First-principles data

Q: What does Boltzmann equation in r2SCAN give for Ba2IrO5 [Pnma]?
A: The fractional contribution of intermode tunnelling to κph at T = 300 K from the phonon Boltzmann equation in r2SCAN is 18.84 % and the mode-averaged phonon linewidth normalized by frequency at 300 K with the r2SCAN meta-GGA is 2.9 %.

Q: What does Boltzmann equation in r2SCAN+rVV10 give for NaSnP [P63mc]?
A: The fractional contribution of intermode tunnelling to κph at T = 300 K from the phonon Boltzmann equation in r2SCAN is 1.84 %, the ratio of κL in the most conductive direction to that in the least conductive at 300 K (Boltzmann transport, r²SCAN) is 3.08, the worst-direction phonon thermal conductivity kph at 300 K (Boltzmann transport, r2SCAN) is 1.67 W m-1 K-1, the average relative linewidth ⟨Γ/ω⟩ at 300 K from the r2SCAN phonon Boltzmann equation is 2.88 %, the r2SCAN BTE lattice thermal conductivity at 300 K, averaged over x, y and z is 4.00 W m-1 K-1 and the orientationally averaged lattice contribution to the thermal conductivity for a crystallite size of 20 nm at 300 K (vdW-corrected r2SCAN) is 1.77 W m-1 K-1.

Q: What does Boltzmann equation in r2SCAN give for CrVO4-type indium vanadate?
A: The fractional contribution of intermode tunnelling to κph at T = 300 K from the phonon Boltzmann equation in r2SCAN is 1.79 %, the ratio of κL in the most conductive direction to that in the least conductive at 300 K (Boltzmann transport, r²SCAN) is 1.61, the worst-direction phonon thermal conductivity kph at 300 K (Boltzmann transport, r2SCAN) is 9.26 W m-1 K-1, the average relative linewidth ⟨Γ/ω⟩ at 300 K from the r2SCAN phonon Boltzmann equation is 1.53 %, the r2SCAN BTE lattice thermal conductivity at 300 K, averaged over x, y and z is 11.89 W m-1 K-1 and the r²SCAN κl,avg at T = 300 K and grain size d = 20 nm is 3.62 W m-1 K-1.

Q: What does Boltzmann equation in r2SCAN give for Sr3Ta4O12 [Im-3]?
A: The fractional contribution of intermode tunnelling to κph at T = 300 K from the phonon Boltzmann equation in r2SCAN is 11.42 % and the average relative linewidth ⟨Γ/ω⟩ at 300 K from the r2SCAN phonon Boltzmann equation is 1.89 %.

Q: What does Boltzmann equation in r2SCAN+rVV10 give for K2Pd3Se4 [Fddd]?
A: The fractional contribution of intermode tunnelling to κph at T = 300 K from the phonon Boltzmann equation in r2SCAN is 11.44 %, the ratio of κL in the most conductive direction to that in the least conductive at 300 K (Boltzmann transport, r²SCAN) is 3.40, the worst-direction phonon thermal conductivity kph at 300 K (Boltzmann transport, r2SCAN) is 0.44 W m-1 K-1, the average relative linewidth ⟨Γ/ω⟩ at 300 K from the r2SCAN phonon Boltzmann equation is 2.51 % and the r2SCAN BTE lattice thermal conductivity at 300 K, averaged over x, y and z is 1.14 W m-1 K-1.

Q: What does Boltzmann equation in r2SCAN give for CuCdAlTe3 [Cm]?
A: The fractional contribution of intermode tunnelling to κph at T = 300 K from the phonon Boltzmann equation in r2SCAN is 0.99 %, the ratio of κL in the most conductive direction to that in the least conductive at 300 K (Boltzmann transport, r²SCAN) is 1.27, the worst-direction phonon thermal conductivity kph at 300 K (Boltzmann transport, r2SCAN) is 4.86 W m-1 K-1, the average relative linewidth ⟨Γ/ω⟩ at 300 K from the r2SCAN phonon Boltzmann equation is 1.46 % and the average κL (r2SCAN, 300 K) is 5.36 W m-1 K-1.

Task: estimate the Boltzmann equation in r2SCAN result for Y7In3N2 [Cmmm].
Answer: fractional contribution of intermode tunnelling to κph at T = 300 K from the phonon Boltzmann equation in r2SCAN 2.78 % and mode-averaged phonon linewidth normalized by frequency at 300 K with the r2SCAN meta-GGA 0.8 %

Q: What does Boltzmann equation in r2SCAN+rVV10 give for ZrGeTe3 [Pnma]?
A: The fractional contribution of intermode tunnelling to κph at T = 300 K from the phonon Boltzmann equation in r2SCAN is 5.12 %, the ratio of κL in the most conductive direction to that in the least conductive at 300 K (Boltzmann transport, r²SCAN) is 8.00, the worst-direction phonon thermal conductivity kph at 300 K (Boltzmann transport, r2SCAN) is 0.47 W m-1 K-1, the average relative linewidth ⟨Γ/ω⟩ at 300 K from the r2SCAN phonon Boltzmann equation is 2.12 %, the r2SCAN BTE lattice thermal conductivity at 300 K, averaged over x, y and z is 1.60 W m-1 K-1 and the orientationally averaged lattice contribution to the thermal conductivity for a crystallite size of 50 nm at 300 K (vdW-corrected r2SCAN) is 1.1 W m-1 K-1.

Task: estimate the Boltzmann equation in r2SCAN result for Tm3B5O12 [Pmna].
Answer: fractional contribution of intermode tunnelling to κph at T = 300 K from the phonon Boltzmann equation in r2SCAN 9.34 %, average relative linewidth ⟨Γ/ω⟩ at 300 K from the r2SCAN phonon Boltzmann equation 1.08 %, r2SCAN BTE lattice thermal conductivity at 300 K, averaged over x, y and z 7.52 W m-1 K-1 and r²SCAN κl,avg at T = 300 K and grain size d = 20 nm 2.55 W m-1 K-1

Task: estimate the Boltzmann equation in r2SCAN result for indium disilicate (In2Si2O7) [C2/m].
Answer: fractional contribution of intermode tunnelling to κph at T = 300 K from the phonon Boltzmann equation in r2SCAN 2.75 %, ratio of the largest to the smallest principal lattice thermal conductivity at 300 K calculated with r2SCAN 1.33, lattice thermal conductivity along the least conductive direction at 300 K (r2SCAN) 8.17 W m-1 K-1, mode-averaged phonon linewidth normalized by frequency at 300 K with the r2SCAN meta-GGA 1.6 % and r2SCAN BTE lattice thermal conductivity at 300 K, averaged over x, y and z 9.36 W m-1 K-1

Task: estimate the Boltzmann equation in r2SCAN result for SrGa(BO3)F2 [P-62c].
Answer: fractional contribution of intermode tunnelling to κph at T = 300 K from the phonon Boltzmann equation in r2SCAN 29.29 %, ratio of κL in the most conductive direction to that in the least conductive at 300 K (Boltzmann transport, r²SCAN) 1.54, worst-direction phonon thermal conductivity kph at 300 K (Boltzmann transport, r2SCAN) 1.06 W m-1 K-1, average relative linewidth ⟨Γ/ω⟩ at 300 K from the r2SCAN phonon Boltzmann equation 6.39 % and average κL (r2SCAN, 300 K) 1.25 W m-1 K-1

Task: estimate the Boltzmann equation in r2SCAN result for Al5P3Se3 [Pmm2].
Answer: fractional contribution of intermode tunnelling to κph at T = 300 K from the phonon Boltzmann equation in r2SCAN 0.68 %, ratio of κL in the most conductive direction to that in the least conductive at 300 K (Boltzmann transport, r²SCAN) 2.45, worst-direction phonon thermal conductivity kph at 300 K (Boltzmann transport, r2SCAN) 10.03 W m-1 K-1, average relative linewidth ⟨Γ/ω⟩ at 300 K from the r2SCAN phonon Boltzmann equation 0.49 %, r2SCAN BTE lattice thermal conductivity at 300 K, averaged over x, y and z 15.69 W m-1 K-1 and r²SCAN κl,avg at T = 300 K and grain size d = 20 nm 4.3 W m-1 K-1

Task: estimate the Boltzmann equation in r2SCAN+rVV10 result for orthorhombic silicon diarsenide.
Answer: fractional contribution of intermode tunnelling to κph at T = 300 K from the phonon Boltzmann equation in r2SCAN 0.37 %, ratio of κL in the most conductive direction to that in the least conductive at 300 K (Boltzmann transport, r²SCAN) 24.08, worst-direction phonon thermal conductivity kph at 300 K (Boltzmann transport, r2SCAN) 1.78 W m-1 K-1, average relative linewidth ⟨Γ/ω⟩ at 300 K from the r2SCAN phonon Boltzmann equation 0.42 % and r2SCAN BTE lattice thermal conductivity at 300 K, averaged over x, y and z 16.68 W m-1 K-1

Q: What does Boltzmann equation in r2SCAN give for KSrP [Pnma]?
A: The fractional contribution of intermode tunnelling to κph at T = 300 K from the phonon Boltzmann equation in r2SCAN is 8.00 %, the ratio of κL in the most conductive direction to that in the least conductive at 300 K (Boltzmann transport, r²SCAN) is 1.41, the worst-direction phonon thermal conductivity kph at 300 K (Boltzmann transport, r2SCAN) is 1.50 W m-1 K-1, the average relative linewidth ⟨Γ/ω⟩ at 300 K from the r2SCAN phonon Boltzmann equation is 2.00 %, the r2SCAN BTE lattice thermal conductivity at 300 K, averaged over x, y and z is 1.90 W m-1 K-1 and the r²SCAN κl,avg at T = 300 K and grain size d = 20 nm is 1.09 W m-1 K-1.

Task: estimate the Boltzmann equation in r2SCAN result for AgGaSeS [Cc].
Answer: fractional contribution of intermode tunnelling to κph at T = 300 K from the phonon Boltzmann equation in r2SCAN 15.75 %, ratio of κL in the most conductive direction to that in the least conductive at 300 K (Boltzmann transport, r²SCAN) 1.20, worst-direction phonon thermal conductivity kph at 300 K (Boltzmann transport, r2SCAN) 0.68 W m-1 K-1, average relative linewidth ⟨Γ/ω⟩ at 300 K from the r2SCAN phonon Boltzmann equation 4.19 % and r2SCAN BTE lattice thermal conductivity at 300 K, averaged over x, y and z 0.73 W m-1 K-1

Q: What does Boltzmann equation in r2SCAN+rVV10 give for Ag2CdSnTe3Se [Cm]?
A: The fractional contribution of intermode tunnelling to κph at T = 300 K from the phonon Boltzmann equation in r2SCAN is 13.90 %, the ratio of κL in the most conductive direction to that in the least conductive at 300 K (Boltzmann transport, r²SCAN) is 1.30, the worst-direction phonon thermal conductivity kph at 300 K (Boltzmann transport, r2SCAN) is 0.62 W m-1 K-1, the mean fractional phonon linewidth ⟨Γ/ω⟩ at T = 300 K from vdW-corrected r²SCAN is 6.9 % and the r2SCAN BTE lattice thermal conductivity at 300 K, averaged over x, y and z is 0.73 W m-1 K-1.

Task: estimate the Boltzmann equation in r2SCAN+rVV10 result for MgHg2ZnTe4 [I-4].
Answer: fractional contribution of intermode tunnelling to κph at T = 300 K from the phonon Boltzmann equation in r2SCAN 9.00 %, ratio of κL in the most conductive direction to that in the least conductive at 300 K (Boltzmann transport, r²SCAN) 1.03, worst-direction phonon thermal conductivity kph at 300 K (Boltzmann transport, r2SCAN) 0.82 W m-1 K-1, average relative linewidth ⟨Γ/ω⟩ at 300 K from the r2SCAN phonon Boltzmann equation 4.50 % and r²SCAN+rVV10 κl,avg at T = 300 K 0.84 W m-1 K-1

Task: estimate the Boltzmann equation in r2SCAN result for ScGaO3 [P63cm].
Answer: fractional contribution of intermode tunnelling to κph at T = 300 K from the phonon Boltzmann equation in r2SCAN 6.00 %, ratio of κL in the most conductive direction to that in the least conductive at 300 K (Boltzmann transport, r²SCAN) 1.04, worst-direction phonon thermal conductivity kph at 300 K (Boltzmann transport, r2SCAN) 12.84 W m-1 K-1, average relative linewidth ⟨Γ/ω⟩ at 300 K from the r2SCAN phonon Boltzmann equation 1.70 %, r2SCAN BTE lattice thermal conductivity at 300 K, averaged over x, y and z 13.02 W m-1 K-1 and r²SCAN κl,avg at T = 300 K and grain size d = 20 nm 4.44 W m-1 K-1

Task: estimate the Boltzmann equation in r2SCAN result for CaGe(BO3)2 [R-3].
Answer: fractional contribution of intermode tunnelling to κph at T = 300 K from the phonon Boltzmann equation in r2SCAN 2.15 %, ratio of κL in the most conductive direction to that in the least conductive at 300 K (Boltzmann transport, r²SCAN) 1.85, worst-direction phonon thermal conductivity kph at 300 K (Boltzmann transport, r2SCAN) 8.37 W m-1 K-1, mode-averaged phonon linewidth normalized by frequency at 300 K with the r2SCAN meta-GGA 1.1 % and r2SCAN BTE lattice thermal conductivity at 300 K, averaged over x, y and z 13.09 W m-1 K-1

Task: estimate the Boltzmann equation in r2SCAN result for Ba2SrUO6 [P21/c].
Answer: fractional contribution of intermode tunnelling to κph at T = 300 K from the phonon Boltzmann equation in r2SCAN 19.18 %, ratio of κL in the most conductive direction to that in the least conductive at 300 K (Boltzmann transport, r²SCAN) 1.14, worst-direction phonon thermal conductivity kph at 300 K (Boltzmann transport, r2SCAN) 1.63 W m-1 K-1, average relative linewidth ⟨Γ/ω⟩ at 300 K from the r2SCAN phonon Boltzmann equation 4.26 % and average κL (r2SCAN, 300 K) 1.73 W m-1 K-1

Task: estimate the Boltzmann equation in r2SCAN+rVV10 result for sulvanite-type copper vanadium telluride.
Answer: fractional contribution of intermode tunnelling to κph at T = 300 K from the phonon Boltzmann equation in r2SCAN 0.74 %, ratio of κL in the most conductive direction to that in the least conductive at 300 K (Boltzmann transport, r²SCAN) 1.00, worst-direction phonon thermal conductivity kph at 300 K (Boltzmann transport, r2SCAN) 6.79 W m-1 K-1, average relative linewidth ⟨Γ/ω⟩ at 300 K from the r2SCAN phonon Boltzmann equation 0.76 % and r2SCAN BTE lattice thermal conductivity at 300 K, averaged over x, y and z 6.79 W m-1 K-1

Q: What does Boltzmann equation in r2SCAN give for yttrium orthoaluminate (YAlO3) [Pnma]?
A: The fractional contribution of intermode tunnelling to κph at T = 300 K from the phonon Boltzmann equation in r2SCAN is 5.36 %, the ratio of κL in the most conductive direction to that in the least conductive at 300 K (Boltzmann transport, r²SCAN) is 1.26, the worst-direction phonon thermal conductivity kph at 300 K (Boltzmann transport, r2SCAN) is 9.74 W m-1 K-1, the average relative linewidth ⟨Γ/ω⟩ at 300 K from the r2SCAN phonon Boltzmann equation is 1.53 % and the average κL (r2SCAN, 300 K) is 11.29 W m-1 K-1.
In experiments on it, the thermal conductivity is 11 W/(m K) (orthorhombic).

Q: What does Boltzmann equation in r2SCAN give for ZnBe3Te4 [P-43m]?
A: The fractional contribution of intermode tunnelling to κph at T = 300 K from the phonon Boltzmann equation in r2SCAN is 0.72 %, the ratio of κL in the most conductive direction to that in the least conductive at 300 K (Boltzmann transport, r²SCAN) is 1.00, the worst-direction phonon thermal conductivity kph at 300 K (Boltzmann transport, r2SCAN) is 24.18 W m-1 K-1, the average relative linewidth ⟨Γ/ω⟩ at 300 K from the r2SCAN phonon Boltzmann equation is 0.46 % and the average κL (r2SCAN, 300 K) is 24.2 W m-1 K-1.

Task: estimate the Boltzmann equation in r2SCAN result for Cu2SnSe2S [Cmc21].
Answer: fractional contribution of intermode tunnelling to κph at T = 300 K from the phonon Boltzmann equation in r2SCAN 2.26 % and mode-averaged phonon linewidth normalized by frequency at 300 K with the r2SCAN meta-GGA 3.5 %